{"compound": "HfFe2Pd9", "space_group": "P4/mmm, tetragonal", "system": "+2% equibiaxial strain in (110), other strain components zero", "method": "DFT (r2SCAN)", "electronic density of states near the Fermi level (within about 0.4 eV) [states/eV per atom]": 0.634, "spin polarization near E_F [%]": -31.00, "largest on-site spin moment [Bohr magnetons]": 3.581}
{"compound": "trirutile ZnTa2O6", "method": "MACE-MPA-0 (machine-learned potential)", "G_H [GPa]": 83.46, "Young's modulus (Voigt–Reuss–Hill average) [GPa]": 217.1, "elastic tensor component C11 [GPa]": 234.6, "elastic tensor component C12 [GPa]": 142.1, "elastic tensor component C13 [GPa]": 133.9, "elastic tensor component C33 [GPa]": 375.1}